orthorhombic Y₆AuIn₅ [Cmmm, No. 65]; r2SCAN; mean Bader charge (Y): 1.49 e; mean Bader charge (Au): -1.83 e; mean Bader charge (In): -1.42 e
monoclinic Ta₆NbRu₃ [P2₁/m, No. 11]; r2SCAN; mean Bader charge (Ta): 0.60 e; mean Bader charge (Nb): 0.20 e; mean Bader charge (Ru): -1.26 e
monoclinic Cu₂SnTe₂ [C2/c, No. 15]; r2SCAN+rVV10; mean Bader charge (Cu): 0.15 e; mean Bader charge (Sn): 0.64 e; mean Bader charge (Te): -0.47 e
monoclinic TlEu(CO₃)₂ [C2/c, No. 15]; r2SCAN; mean Bader charge (Tl): 0.85 e; mean Bader charge (Eu): 2.20 e; mean Bader charge (C): 2.36 e; mean Bader charge (O): -1.30 e
orthorhombic UPu₂S₆ [Immm, No. 71]; r2SCAN; mean Bader charge (U): 2.19 e; mean Bader charge (Pu): 1.97 e; mean Bader charge (S): -1.02 e
monoclinic Ba₅Pb₃Cl [C2/m, No. 12]; r2SCAN; mean Bader charge (Ba): 1.19 e; mean Bader charge (Pb): -1.69 e; mean Bader charge (Cl): -0.90 e
triclinic FeP₃O₉ [P-1, No. 2]; r2SCAN+U; mean Bader charge (Fe): 2.08 e; mean Bader charge (P): 3.88 e; mean Bader charge (O): -1.53 e
HfTa5Nb6 [Immm]; r2SCAN; mean Bader charge (Hf): 0.83 e; mean Bader charge (Ta): -0.18 e; mean Bader charge (Nb): 0.01 e
monoclinic La₆BiAs₂Se₃ [C2/m, No. 12]; r2SCAN+rVV10; mean Bader charge (La): 1.59 e; mean Bader charge (Bi): -1.57 e; mean Bader charge (As): -1.80 e; mean Bader charge (Se): -1.46 e
monoclinic CuP₂ [C2/c, No. 15]; r2SCAN; mean Bader charge (Cu): 0.35 e; mean Bader charge (P): -0.18 e
Sr3Pt8Ga [R3m]; r2SCAN; mean Bader charge (Sr): 1.40 e; mean Bader charge (Pt): -0.58 e; mean Bader charge (Ga): 0.48 e
Zr4InGa [P4/mcc]; r2SCAN; mean Bader charge (Zr): 0.76 e; mean Bader charge (In): -1.39 e; mean Bader charge (Ga): -1.64 e
tetragonal GdBiCuO₄ [I4mm, No. 107]; r2SCAN+U+rVV10; mean Bader charge (Gd): 2.17 e; mean Bader charge (Bi): 1.91 e; mean Bader charge (Cu): 1.06 e; mean Bader charge (O): -1.29 e
hexagonal YCrC₂ [P6₃/mmc, No. 194]; r2SCAN; mean Bader charge (Y): 1.72 e; mean Bader charge (Cr): 1.01 e; mean Bader charge (C): -1.36 e
tetragonal TiPt₉In₂ [P4/mmm, No. 123]; r2SCAN; mean Bader charge (Ti): 1.71 e; mean Bader charge (Pt): -0.44 e; mean Bader charge (In): 1.12 e
rhombohedral V₃Fe₂Al₂ [R-3m, No. 166]; r2SCAN; mean Bader charge (V): 0.41 e; mean Bader charge (Fe): -1.64 e; mean Bader charge (Al): 1.03 e